Calculated properties

a-InGaZnO4 (cooling rate 270 K/ps), O atom (bonded to 2 In and 1 Ga; 3.98 Å from the defect) at interstitial H (charge -1; as H on metal; nearest metals In at 1.7 Å, Zn at 3.0 Å, Ga at 3.2 Å, Zn at 3.4 Å and Zn at 3.5 Å) by LAK on r2SCAN geometries (remark: such values missed their lab check; a learned potential made the glass; usually not the lowest form at this charge) -> quadrupole coupling C_Q of ¹⁷O 5.50 MHz